Simulation summary

1. Mg3La4Y(110) surface (space group P4/mmm), 5.4 Å film: DFT (r2SCAN) (remark: doubtful) density of states within about 0.2 eV of the Fermi level 1.234 states/eV per atom